DFT results

* gas-phase dissociation SiH2(OEt)⁺ → SiH2⁺ + OEt: ωB97M-V//ωB97X-D3(BJ) (remark: not checked against measurements; a structure keeps a stray imaginary mode) dissociation energy at 0 K 5.81 eV
* bare copper(111), reaction SiMe2(C2H4CF3)(NMe2) → SiMe2(C2H4CF3)* + NMe2* (SiMe2(C2H4CF3)(NMe2) = (dimethylamino)dimethyl(3,3,3-trifluoropropyl)silane), 0.88 nm² cell: r²SCAN+rVV10 (remark: not checked against measurements) reaction energy (from the separated reactants to the adsorbed products) -0.61 eV